ωB97M-V/C-PCM//B3LYP-D4 gives the reaction of HF2⁻ with the SiGe oxide model cluster GeF3-OSiH3 in water that breaks the Ge–O bond (3 additional explicit water molecules, 1 M etchant, associative mechanism) (remark: this method missed its lab check) a largest free energy barrier at 25 °C measured from the reactants or any preceding minimum of 45.4 kJ/mol and a log10 k (Eyring, per bond, k in s⁻¹, 25 °C, 1 M etchant) of 4.8.
rev-vdW-DF2 predicts that Si-terminated MnP-type RhSi(011) with C substituted for one Rh atom 0.5 Å below the surface (carbon atom shifts off its nominal site on relaxing, crystal axes b < a < c) (remark: this method missed its lab check on pure metals; reference state: a whole plane shifted sideways, so it may depend on the slab's size) has an impurity segregation energy, E(this site) − E(same site type 3.3 Å deep) of -0.11 eV.
r2SCAN gives Zr on Hf's site next to interstitial H in monoclinic HfO2 (space group P21/c) (net spin 1 μB at charge 0 and 0 μB at charge -1, in a metastable form at charge -1) (remark: one charge is never the lowest (negative U); one charge would lose its carrier to a band; the host also self-traps holes; such values missed their lab check) an emission linewidth at 0 K for hole capture by the -1 charge state of 0.46 eV.
rev-vdW-DF2 predicts that HF* on Si-terminated CoSi2(111) (remark: this method missed its lab check) has an adsorbate binding energy (negative = attractive) of -0.23 eV.
r²SCAN+rVV10 predicts that the reaction [C2H3O2]* + TiCl4 → Cl* + [C2H3O2]TiCl3* at a full inhibitor layer of acetic acid (bound by AcOH + OH* → C2H3O2* + H2O; 4.1 per nm²), less one molecule per cell, on non-crystalline TiO2 with 4.1 surface OH groups per square nanometer (cell footprint 1.46 nm²) (remark: one patch of a glass that a learned potential made) has a TS Ti···O distance, shorter reacting contact of 2.12 Å, a longer forming-or-breaking Ti-O distance at the TS of 3.15 Å, a TS Cl···Ti distance, shorter reacting contact of 2.37 Å and a longer forming-or-breaking Cl-Ti distance at the TS of 3.07 Å.
r²SCAN + T-matrix and Boltzmann transport gives Fe at an interstitial site (Fe(i)) in 4H-SiC (space group P6_3mc, #186) (4H phase at 300 K, 1 × 10^20 cm^-3 of defects with charge +2, in the relaxation time approximation, ignoring scattering by free carriers) (remark: this method missed its lab check on dopants that give free carriers; the defect's scattering is probably a little low) an upper cutoff frequency for 50% of the cumulative phonon thermal conductivity of 3.1 THz and a phonon mean free path at 50% cumulative thermal conductivity of 1100 nm.
r2SCAN gives B-doped wurtzite GaN with B on 6.25% of cation sites (zero pressure, one Ga45B3N48 SQS) (remark: the same calculation in r2SCAN+rVV10 missed its lab check) an ε_∞,⊥ of 5.37 and an ε∞ (E ∥ c) of 5.54.
HSE06 predicts that a F–F defect pair (F(O)–F(O)) in rock salt MgO (ground-state configuration in each charge state) (remark: not checked against measurements) has a ΔE_f (q = 0) at a hydrostatic volume change ΔV/V_0 = -1.5% of 252 meV, a ΔE_f (q = 0) at a hydrostatic volume change ΔV/V_0 = +1.5% of -251 meV, a change in defect formation energy at -2% biaxial strain in the (001) plane, most favorable orientation, charge state 0 of 328 meV, a change in defect formation energy at +2% biaxial strain in the (001) plane, most favorable orientation, charge state 0 of -563 meV, a ΔE_form (-1% strain, uniaxial stress ∥ [110], q = 0, most stable orientation) of 89 meV and a ΔE_form (+1% strain, uniaxial stress ∥ [110], q = 0, most stable orientation) of -170 meV.
r²SCAN on r²SCAN+rVV10 geometries gives a C atom (in C12H14Hf; bonded to H, 2 C and Hf; one of 8 alike) of the adsorbed product of the step O-Hf(MeCp)2(OMe)* + H → O-Hf(MeCp)2* + MeOH (earlier: Hf(MeCp)2Me(OMe) binds at O-H and loses Me as CH4) on (101) face of alpha-cristobalite SiO2 carrying 4.9 hydroxyls per square nanometre as single silanols (surface concentration Γ = 0.61 nm⁻²) (remark: the product may have lower forms) a ground-state partial charge on C from Bader analysis of -0.11 e, a final-state partial charge on C from Bader analysis, including the charge of the core hole of -1.27 e, a Bader electron gain ΔN of the adsorbate in response to core ionization (overestimates the transferred charge) of 0.10 and a spread of the C 1s initial-state shifts across like atoms (highest minus lowest) of 0.26 eV.
r²SCAN ΔSCF gives a H–La defect pair (H(i)–La(Al)) in alpha-Al2O3 (space group R-3c, #167) (charge -1, atom: O with 3 Al at 1.74 to 1.91 Å, 1 La at 2.16 Å and 1 O at 2.27 Å, 2.0 Å from the defect) (remark: such values missed their lab check) a binding-energy shift of the O 1s photoemission peak from its position in the defect-free material of -1.29 eV, an initial-state O 1s binding-energy shift with respect to the pristine crystal of -1.20 eV and a core-hole screening component of the oxygen 1s XPS chemical shift vs. the defect-free crystal of -0.09 eV.
DD-RSH-CAM predicts that substitutional Re on the Ga site (Re(Ga)) in monoclinic Ga2O3 (4i Wyckoff site, 6 O neighbours, mean distance 2.00 Å) (remark: a further charge may be stable) has a lowest value of q among the stable charge states of 0.00 e.
r²SCAN+rVV10 gives a free-standing (011) slab of polar orthorhombic (Pca21) Hf0.5Zr0.5O2 with 6 cation layers ((1×2) slab polarized along c, alternating planes of hafnium and zirconium, 1 O²⁻ per 75 Å² cell taken from the negative face and placed on the positive face) (remark: not checked against measurements) a tensile (+) or compressive (−) surface stress along the cell's 5.25 Å axis of -1.17 N/m, a surface stress σ_s perpendicular to the 5.25 Å cell vector (negative if compressive) of 4.78 N/m and a magnitude of the surface stress f_xy (x along the 5.25 Å cell edge) of 1.14 N/m.
r2SCAN predicts that an O atom (bonded to 2 In, 1 Ga and 1 Zn; 2.83 Å from the defect) at interstitial H (charge -1; as a hydroxyl; nearest metals Zn at 2.3 Å, In at 2.5 Å, In at 2.6 Å, In at 2.6 Å and In at 2.8 Å) in amorphous In-Ga-Zn oxide (In:Ga:Zn = 4:1:1) (remark: not checked against measurements; a learned potential made the glass; it may ionize in a larger cell; metals trap two of the electrons, and in HSE06 such forms are almost never as stable as charge +1; without the cell's charged background, about 0.2 eV higher per unit of positive charge; with the core hole its sign may differ) has an initial-state O 1s core-level shift (CLS) from the mean O binding energy in the defect-free film of -0.06 eV and an initial-state ΔBE(O 1s) vs. the same atom without the defect of -0.20 eV.
r2SCAN gives a Zn atom (bonded to 4 O at 1.95 to 2.08 Å) in amorphous InGaZnO4 (cooled at 3 K/ps) (defect-free, quenched sample 8) (remark: such values missed their lab check; a learned potential made the glass) a ⁶⁷Zn C_Q of -15.7 MHz and a quadrupolar asymmetry parameter η_Q of 0.53.
DD-PBE0 on HSE06 geometries gives a Zn–B defect pair (Zn(Si)–B(Si)) in diamond cubic Si (space group Fd-3m, #227) (charge 0, spin 1/2, about Cs symmetry, nucleus: Si with 4 Si at 2.36 to 2.37 Å, 3.81 Å from the atom with the most spin, mean of 2 alike, the higher in isotropic coupling's size of 2 such) (remark: the ground state is unsure; probably depends on the cell's size; the isotropic part lacks core polarization) a Fermi-contact hyperfine coupling a for silicon-29 of -7.67 MHz and an anisotropic HF interaction constant b for ²⁹Si (defined by A∥ = a + 2b) of -4.02 MHz.
RPBE gives a Si dangling bond (backed by three Si, a centre of the Pb family) near the interface of model 2 of the SiO2/Si(001) interface (1.2 Å into the Si from interface 2, total charge 0, reaction: Si-H + HF → Si-F + H2) (remark: one path at one site in one model; the products have a lower arrangement; not checked against measurements) an E_FS relative to isolated neutral passivated site + HF(g) of 0.24 eV.